Calculated properties

Within PBE0-D3(BJ) on r2SCAN+rVV10 geometries, the reaction Se-Se + H2O → Se-OH + H-Se of one molecule with one Se-Se bond in amorphous phase of As₂Se₃ (at one 2.36 Å bond picked for a low product, with the attacked Se bonded to 1 Se and 1 As, and the leaving Se to 1 Se and 1 As at an angle of 108° to the bond) (remark: a learned potential made the glass) is found to have a theoretical band gap at Γ of the host cell before the molecule is added of 2.72 eV, a theoretical Γ-point band gap of the supercell in the pre-reaction complex of 2.69 eV and a theoretical HOMO–LUMO gap of the product cell at Γ of 2.65 eV.

The reaction Sr-O + H2 → Sr-H + H-O of one molecule with one Sr-O bond in amorphous SrTiO3 (at one 2.54 Å bond picked for a low transition state, with the attacked Sr bonded to 7 O, and the leaving O to 1 Ti and 3 Sr at angles of 100°, 104° and 146° to the bond) was studied in PBE0-D3(BJ) on r2SCAN+rVV10 geometries (remark: a learned potential made the glass; reducing the cations instead may be far more favourable; the attacked bond doesn't fully break), where its theoretical zone-center band gap of the transition-state supercell equals 5.63 eV and its theoretical HOMO–LUMO gap of the product cell at Γ equals 5.32 eV.

The reaction Si-O + H2 → Si-H + H-O of one molecule with one Si-O bond in amorphous Zn2SiO4 (at one 1.61 Å bond picked as typical, with the attacked Si bonded to 4 O, and the leaving O to 1 Si and 2 Zn at angles of 118° and 148° to the bond) was studied in PBE0-D3(BJ) on r2SCAN+rVV10 geometries (remark: a learned potential made the glass; reducing the cations instead may be far more favourable; the highest of 2 saddles; the attacked bond doesn't fully break; a higher saddle may lie on the way), where its theoretical zone-center band gap of the transition-state supercell equals 4.50 eV.

The reaction Hf-O + HBr → Hf-Br + H-O of one molecule with one Hf-O bond in amorphous phase of HfSiO₄ (one bond chosen as representative, 2.17 Å long, coordination 6 O at the attacked Hf and 3 Hf at the leaving O, angles to the bond at that O 104° and 121°) was studied in PBE0-D3(BJ) on r2SCAN+rVV10 geometries (remark: a learned potential made the glass; the molecule falls apart with no barrier), where its theoretical HOMO–LUMO gap of the product cell at Γ equals 6.16 eV.